DFT results

Q: What does ωB97M-V/C-PCM//B3LYP-D4 give for the aqueous cleavage of the Si-O bond of Si(OH)3-OB(OH)3⁻ (a cluster model of borosilicate glass) by two HF (associative reaction path, 1 M etchant as a preformed complex, 3 added explicit waters) (remark: this method missed its lab check; the change with temperature is unreliable)?
A: The log10 of the reaction rate per bond in 1/s from the Eyring equation at 80 °C with the preassociated etchant complex at 1 M is 5.1.

Q: What does r²SCAN on HSE06 geometries give for the yttrium-aluminum pair (Y_La–Al_La) in hexagonal La2O3 (P-3m1, No. 164) (charge +1, spin 1/2, about C1 symmetry, nucleus: La with 7 O at 2.34 to 2.84 Å, 4.62 Å from the atom with the most spin) (remark: a lower, rearranged state exists; the isotropic part lacks core polarization)?
A: The isotropic part of the ¹³⁹La hyperfine tensor is 25.1 MHz and the anisotropic ¹³⁹La hyperfine coupling constant b (A∥ = a + 2b) is 6.47 MHz.

Q: What does transition-state theory on PBE0-D3(BJ) on r²SCAN+rVV10 geometries give for one triplet O2 molecule in amorphous CaMgSi2O6 (remark: not checked against measurements; a learned potential made the glass; the search can miss sites where the gas takes an electron or reacts; uncertain by an order of magnitude or more; a real film may be far more permeable; in some cells a lower path may be missing, or what the saddle joins is unconfirmed, or one of the path's saddles is unconfirmed, so the barrier may be too low, or the top is approximate, as no saddle converged)?
A: The log10 P (P in mol m⁻¹ s⁻¹ Pa⁻¹, dilute gas, 25 °C, median of 5 cells) is -47.7, the log10 P (P in mol m⁻¹ s⁻¹ Pa⁻¹, dilute gas, 200 °C, median of 5 cells) is -35.7, the log10 P (P in mol m⁻¹ s⁻¹ Pa⁻¹, dilute gas, 400 °C, median of 5 cells) is -29.6 and the log10 P (P in mol m⁻¹ s⁻¹ Pa⁻¹, dilute gas, 900 °C, median of 5 cells) is -23.3.

Task: estimate the ωB97M-V/SMD//B3LYP-D4 result for the aqueous cleavage of the Si-O bond of SiF3-OGa(OH)2(H2O) (a cluster model of a silicate of Ga) by water (helped by H3PO4) (3 further explicit waters, etchant at 1 mol/L, associative path) (remark: this method missed its lab check; the change with temperature is unreliable; the vibrations don't confirm a saddle; the metal has fewer neighbors than in many solids, so may react far more easily than its film; the metal may hold too few waters; forms with a further bridge, which can be much lower, were left out).
Answer: free energy of activation ΔG_act (80 °C, max. rise from reactants or any prior minimum, even off-path) 31.8 kJ/mol, log10 of the pseudo-first-order Eyring rate constant per bond in s⁻¹ at 80 °C and 1 mol/L etchant 8.2, free energy of activation ΔG_act (160 °C, max. rise from reactants or any prior minimum, even off-path) 43.3 kJ/mol and log10 of the pseudo-first-order Eyring rate constant per bond in s⁻¹ at 160 °C and 1 mol/L etchant 7.7

Q: What does B3LYP-D4/C-PCM give for the third transition state for Si–N bond cleavage in SiF3-N(CH3)SiH3 (SiCN cluster model) by H3PO4 in water (3 further explicit waters, etchant at 1 mol/L, associative path; at this point: Si-O forms)?
A: The d(Si–N) for the bond to the leaving group is 1.918 Å, the modulus of the imaginary frequency ωi is 77 cm⁻¹, the bond-forming Si–O distance is 2.874 Å and the angle between the incoming and leaving groups at the reaction center is 70 deg.

Q: What does DD-PBE0 on HSE06 geometries give for Mn on Y's site in cubic Y2O3 (Ia-3) (charge +1, spin 3/2, on the Y site with 6 O at a mean 2.28 Å, about S6 symmetry, nucleus: Mn with 6 O at 1.99 to 2.00 Å, part of the defect and with the most spin) (remark: not checked against measurements)?
A: The ⁵⁵Mn quadrupole coupling constant CQ is 9.98 MHz.

Q: What does rev-vdW-DF2 on r²SCAN+rVV10 geometries give for the reaction Hf-O + H2 → Hf-H + H-O of one molecule with one Hf-O bond in HfAl2O5 (amorphous) (for one 2.09 Å bond chosen for a low-energy transition state, attacked Hf bonded to 6 O, leaving O bonded to 2 Al and 1 Hf at 99° and 111° to that bond) (remark: not checked against measurements; a learned potential made the glass; the search is unsure in glasses with a metal)?
A: The energy of the unreacted molecule adjacent to the bond vs. the isolated molecule and guest-free glass is 0.93 eV.

Q: What does RPBE//r²SCAN+rVV10 give for the etch step H(g) → H (on the site's neighbour Ge), with the surface's Ge-Ge parted (the first reaction of H• near the Ge-Ge back bond of (*Ge)2(*GeBr)GeBr) on Ge(100)-(2×1):Br with one Br per dimer atom (1.28 nm² slab model) (remark: r2SCAN+rVV10 missed its lab check on barriers; a lower path may exist; another bond may react more easily; semilocal DFT tends to lower or remove radicals' barriers; the saddle may be that of another motion)?
A: The activation energy from the adsorbed state is 0.13 eV, the saddle-point energy relative to the separated-reactant asymptote is 0.21 eV, the reverse activation energy is 1.12 eV and the overall forward barrier (maximum energy rise between any two states in reaction order) is 0.21 eV.